DFT results

Q: What does r2SCAN give for a Ga atom (bonded to 4 O; 3.98 Å from the defect) at interstitial H (charge -1; as H on metal; nearest metals Zn at 1.7 Å, Zn at 1.7 Å, Ga at 2.8 Å, Ga at 3.0 Å and Ga at 3.4 Å) in amorphous In-Ga-Zn oxide (In:Ga:Zn = 1:3:2) (remark: not checked against measurements; a learned potential made the glass; usually not the lowest form at this charge; without the cell's charged background, about 0.2 eV higher per unit of positive charge; with the core hole its sign may differ)?
A: The Ga 1s BE shift (initial state only) vs. mean Ga BE of the defect-free film is -0.03 eV and the initial-state Ga 1s core-level shift (CLS) from the same atom's binding energy in the pristine structure is 0.09 eV.

Q: What does r2SCAN give for a Ga atom (bonded to 5 O; to 4 O without the defect; 3.42 Å from the defect) at interstitial H (charge -1; as H on metal; nearest metals Ga at 1.6 Å, Ga at 2.1 Å, Ga at 3.0 Å, Ga at 3.1 Å and Zn at 3.3 Å) in non-crystalline Ga-Zn oxide of metal composition Ga:Zn = 5:1 (remark: not checked against measurements; a learned potential made the glass; usually not the lowest form at this charge; includes a lasting rearrangement of the glass; without the cell's charged background, about 0.2 eV higher per unit of positive charge; with the core hole its sign may differ)?
A: The Ga 1s BE shift (initial state only) vs. mean Ga BE of the defect-free film is -0.20 eV and the initial-state Ga 1s core-level shift (CLS) from the same atom's binding energy in the pristine structure is -0.22 eV.

Task: estimate the r2SCAN result for a Ga atom (bonded to 5 O; 3.43 Å from the defect) at an O vacancy holding two H (charge 0; as two H on metals; the missing O was bonded to 2 In and 2 Zn; nearest metals Zn at 1.8 Å, Zn at 2.0 Å, In at 2.2 Å, Ga at 3.4 Å and Ga at 3.5 Å) in amorphous InGaZnO4 (cooled at 270 K/ps) (remark: not checked against measurements; a learned potential made the glass; includes a lasting rearrangement of the glass; with the core hole its sign may differ).
Answer: Ga 1s BE shift (initial state only) vs. mean Ga BE of the defect-free film -0.37 eV and initial-state Ga 1s core-level shift (CLS) from the same atom's binding energy in the pristine structure -0.10 eV

Task: estimate the r2SCAN result for a Ga atom (neighbours O at 1.83, 1.86, 1.86 and 1.86 Å; nearest metal Zn at 3.02 Å) in amorphous oxide with a metal composition of In:Ga:Zn = 2:1:2 (pristine, quenched model 2) (remark: not checked against measurements; a learned potential made the glass).
Answer: Ga 1s BE shift (initial state only) vs. mean Ga BE of the defect-free film -0.02 eV